Crystal	Space group	Case	Functional	Remark	Result
Cl-terminated Si(100)-(2×1) (one Cl per dimer atom)	-	etch step (*Si)2(*SiCl)SiCl + Br2(g) → (*Si)2SiBrCl + *SiBrCl (Br2 breaking the Si-Si dimer bond), simulation cell of 1.18 nm²	transition-state theory on rev-vdW-DF2//r2SCAN+rVV10	r2SCAN+rVV10 missed its lab check on barriers; a lower path may exist	log10 of the reaction rate per free site in s⁻¹ from the gas phase at 1 Torr and 25 °C -4.7; log10 of the reaction rate per free site in s⁻¹ from the gas phase at 1 Torr and 250 °C -1.8; log10 of the reaction rate per free site in s⁻¹ from the gas phase at 1 Torr and 600 °C -0.1; log base 10 of the per-second reaction rate constant of the adsorbed species at 25 °C 2.7; log base 10 of the per-second reaction rate constant of the adsorbed species at 250 °C 6.7
hydroxylated ZrO₂ (monoclinic) (-111), 4.5 bridging OH/nm^2	-	reaction O-H* + O-Zr(NEtMe)3* → (O)2Zr(NEtMe)2* + HNEtMe (later ligand exchange; following O-H* + Zr(NEtMe)4 → O-Zr(NEtMe)3* + HNEtMe; the grafted Zr is bonded to two O of the surface), A = 1.33 nm² per surface cell	r2SCAN+rVV10	-	Bader charge of the reacting O atom at the transition state -1.30 e; Bader charge of the reacting H atom at the transition state 0.56 e; Bader charge of the reacting N atom at the transition state -1.24 e
hydroxylated monoclinic HfO₂(-111) surface (2.3 terminal OH/nm², 2.3 bridging OH/nm²)	-	C atom (in C4H13HfN2; bonded to 3 H and N; one of 4 alike) of the adsorbed product of the step O-Hf(NMe2)3* → O-HfH(NMe2)2* + MeN=CH2 (earlier: Hf(NMe2)4 binds at O-H and loses NMe2 as HNMe2), adsorbate coverage of 0.76 per nm²	PBEsol ΔSCF on r2SCAN+rVV10 geometries	not checked against measurements; the product may have lower forms	C 1s binding energy shift relative to C bonded to 3 H and one N in gas-phase TDMAH -0.34 eV
NiHf₂P	P2₁/m	structure optimized with r2SCAN, axes chosen so that c > a > b	r2SCAN + Boltzmann transport with a constant mean free path	this method missed its lab check; a component's sign depends on the scattering that is assumed; so anisotropic that a polycrystal's value can lie far from the mean	295 K ordinary Hall coeff. (low field, avg. over directions, − for electrons, + for holes) 2.62 ×10⁻¹⁰ m³/C
gas-phase dissociative ionization e⁻ + GeMe2(NH2) → GeMe2 + NH2⁺ + 2 e⁻	-	-	ωB97M-V//ωB97X-D3(BJ)	not checked against measurements; a structure keeps a stray imaginary mode	Eth (thermochemical, 0 K) 13.58 eV
perfect crystal of C11b WSi2	-	pulled normal to (101) at 0 K with the lateral lattice held and no shear, in its smallest cell, which allows no slip	r2SCAN	-	mean lateral stress (at the highest normal stress, tension positive) 15.5 GPa
gas-phase ion-pair formation e⁻ + Mo(Me-amd)2 → Mo(Me-amd)⁺ + Me-amd⁻ + e⁻	-	Me-amd: N,N'-dimethylacetamidinato	r2SCAN-D4//ωB97X-D3(BJ)	not checked against measurements	Eth (thermochemical, 0 K) 8.23 eV
native cobalt oxide, modelled as wurtzite CoO(0001) with 5.7 bridging OH/nm²	-	reaction Ru(EtCp)2 → C14H17Ru* + H* (by C-H scission, and then H2O leaves to the gas, taking the surface's OH with it; Ru(EtCp)2 = bis(ethylcyclopentadienyl)ruthenium), 1.40 nm² surface unit cell, gas-phase pressure of 10 Pa	transition-state theory on rev-vdW-DF2//r2SCAN+rVV10	not checked against measurements; other bonds change too; this method nearly closes the oxide's gap	kB T² d ln k_des/dT for the gaseous product at 250 °C 1.02 eV; log10 k_des (k_des in s⁻¹) for the gaseous product at 250 °C 7.6
amorphous multicomponent oxide with In, Ga and Zn cations in a mole ratio of 5:1:6	-	O atom (neighbours Ga at 1.86 Å (which has 4 O), Zn at 1.99 Å (4 O), Zn at 2.00 Å (5 O), In at 2.42 Å (6 O); 2.08 Å from the defect) at an O vacancy (charge +2; the missing O was bonded to 2 In and 2 Zn; nearest metals Zn at 2.3 Å, In at 2.4 Å, Zn at 2.5 Å, In at 2.6 Å and Zn at 3.0 Å)	LAK with a full core hole on r2SCAN geometries	such values missed their lab check; a learned potential made the glass	O K-edge absorption onset shift relative to the same atom without the defect -0.01 eV; O K-edge NEXAFS centroid shift referenced to the same atom without the defect 0.17 eV
amorphous In-Ga-Zn oxide (In:Ga:Zn = 1:2:1)	-	O atom (neighbours Ga at 1.88 Å (which has 4 O), Zn at 1.92 Å (4 O), Zn at 1.95 Å (4 O)), defect-free, quenched sample 4, 1 eV broadening, energy scale calibrated to ZnO's measured peak	r2SCAN with half a core hole	not checked against measurements; a learned potential made the glass	O K-edge XAS peak cross-section (1st of 2 peaks) 1.10 Mb; O K-edge absorption cross section at the 2nd of 2 peaks 0.78 Mb
gas-phase dissociative ionization e⁻ + AlF3(PMe3) → AlF2(PMe3)⁺ + F + 2 e⁻	-	-	r2SCAN-D4//ωB97X-D3(BJ)	not checked against measurements	Eth (thermochemical, 0 K) 12.63 eV
bare tungsten(110)	-	reaction OctSH → C8H17S* + H* (by S-H scission; OctSH = 1-octanethiol), A = 1.48 nm² per cell	optB88-vdW//r2SCAN+rVV10	not checked against measurements	adsorbed-product state energy with respect to the isolated reactants -3.72 eV
isolated Al⁰–Kr⁰ atom pair	-	most stable electronic state found, E = 0 for the dissociated atoms	scalar-relativistic MP2	not checked against measurements	pair potential V(r) at r = 3.25 Å 0.025 eV
amorphous SiO₂ capacitor with TaN(001) electrodes and 4.0 excess O atoms per nm²	-	Si atom (bonded to 4 O at 1.61 to 1.65 Å; 5.5 Å into the amorphous SiO2 from the electrode's outer plane) in a stack	LAK ΔSCF on r2SCAN geometries	atoms' shifts narrowly missed their lab check; one small model of the interface; the oxide's binding energies are probably too high	Si 2p core-level binding energy referenced to EF and calibrated against one experimental peak 104.03 eV
the reaction CH3CHC(C)O* → CH2CHC(C)O* + H* on Ru(10-15)	-	-	rev-vdW-DF2	-	d(C–H) at the transition state for the bond being cleaved 1.62 Å; ν_imag of the transition state (magnitude, slab frozen) 868 cm^-1; net Bader charge of the adsorbate at the transition state -0.97 e; ZPE(TS) − ZPE(reactant state) -0.14 eV
gas-phase dissociative ionization e⁻ + EtCOOH → CH3CH2CO2⁺ (rearranged) + H + 2 e⁻	-	parent molecule: propionic acid	CCSD(T)//ωB97X-D3(BJ)	-	Eth (thermochemical, 0 K) 11.62 eV